[DFT (r2SCAN)] half-Heusler TiNiSn, (100) surface, a half layer of Ni termination above TiSn, from the bulk band edges: ionization potential = 4.4 eV
[hybrid DFT (HSE06)] Ag2Ga2Te3S (space group C2, monoclinic), (001) surface, Ag termination above Te, from the bulk band edges: ionization potential = 5.4 eV
[hybrid DFT (HSE06)] Pb5(PO4)3Cl (space group P63/m), (10-12) surface, ending in O (out of Pb2O) over O (out of Pb2O2), O, half a plane of Pb2P2O2, Pb2O (out of Pb2O2), 2 Pb (out of Pb2O) and O, from the bulk band edges: ionization potential = 7.1 eV
[hybrid DFT (HSE06)] antifluorite Rb2S, (111) surface, Rb termination above S, from the bulk band edges: ionization potential = 3.4 eV
[hybrid DFT (HSE06)] lead titanium oxide (PbTiO3) (space group P21/m, monoclinic), (100) surface, Pb termination above O, from the bulk band edges: ionization potential = 5.7 eV; vs observed: PbTiO3 (P4mm): ionisation energy 6.9 eV (valence band maximum relative to vacuum)
[DFT (r2SCAN)] Tm2ZnS4 (space group Pnma), (100) surface, ending in Tm over 2 S, from the bulk band edges (remark: 4f levels left out): ionization potential = 6.8 eV
[DFT (r2SCAN)] manganese platinum oxide (MnPt3O6) (space group Cmmm, orthorhombic), (100) surface, a half layer of O termination above a half layer of Pt, a half layer of O and MnPtO2, from the bulk band edges: ionization potential = 5.9 eV
[DFT (r2SCAN)] SrCa2V2O8 (space group R-3), (0001) surface, ending in Ca over 3 O, from the bulk band edges: ionization potential = 5.3 eV
[DFT (r2SCAN)] tantalum vanadium oxide (TaVO5) (space group Pnma, orthorhombic), (101) surface, O termination above 2 O and V, from the bulk band edges: ionization potential = 9.5 eV
[r²SCAN+rVV10] barium telluride (BaTe2) (space group I4/mcm, tetragonal), (101) surface, Te termination above Ba, from the bulk band edges: ionization potential = 4.0 eV
[r²SCAN+rVV10] AuSeO3 (space group P-1, triclinic), (100) surface, O termination above Se and O, from the bulk band edges: ionization potential = 5.8 eV
[DFT (r2SCAN)] ZnGaON (space group Pmc21, orthorhombic), (010) surface, O termination above Ga, from the bulk band edges: ionization potential = 5.9 eV